r²SCAN+U+rVV10 gives Co5FeO12 [C2/m] an in-plane effective electron mass m*e,∥ of 1.9 m_e, an electron effective mass for density of states calculations of 2.6 m_e, an effective density of states at the conduction band edge at room temperature of 1e+20 per cm³, a ΔE to next CB (same spin) of 0.13 eV, an absolute energy difference between the majority- and minority-spin conduction band edges of 0.34 eV and a hole effective mass of 3.1 m_e.